First-principles data

Task: estimate the rev-vdW-DF2 result for a 6-atom Al cluster on Si(111), with one CH3 on each top Si atom (unreacted with the surface) (remark: the same calculation in r2SCAN+rVV10 missed its lab check).
Answer: energy of the heaped or upright form less the flat-lying form -0.71 eV

Q: What does r²SCAN+rVV10 give for Co5/Ti(0001) (adsorbed without reacting with the surface) (remark: this method missed its lab check; a larger cell may hold a lower, longer shape; the slab's magnetism may be an artefact; its magnetic state differs between methods)?
A: The energy of the heaped or upright form less the flat-lying form is 1.35 eV.